Computed values

We ran PET-OMAD-S (machine-learned potential) on B3Al4As6Sb (Imm2) and found that its cell volume per atom is 19.3 A^3/atom.